{"compound": "slab model of the monoclinic HfO2 (101) surface (P21/c, free-standing, 5 cation layers)", "system": "no adsorbates", "method": "HSE06 on r²SCAN+rVV10 geometries", "remark": "this method missed its lab check; the k-mesh can miss a band edge", "ionisation energy (from the bulk band edge, face with the higher vacuum level) [eV]": 8.12, "ionisation energy (from the bulk band edge, face with the lower vacuum level) [eV]": 7.37}